Calculated properties

* TaCr2Mo8 (C2/m): PBEsol lowest optical phonon at the zone centre (negative if imaginary) 145.5 cm⁻¹
* cubic RbCaRhF₆ (F4̄3m): PBEsol lowest optical phonon at the zone centre (negative if imaginary) -164.7 cm⁻¹, mean electronic relative permittivity 2.709, long-wavelength refractive index (mean over directions) 1.646, birefringence (extraordinary less ordinary index) 0.000
* Mn7CuO8 (P4/mmm): MACE-MPA-0 (machine-learned potential) (remark: not the ground state) lowest optical phonon at the zone centre (negative if imaginary) 76.65 cm⁻¹
* rhombohedral KInI₃ (R3̄): PBEsol lowest optical phonon at the zone centre (negative if imaginary) 26.02 cm⁻¹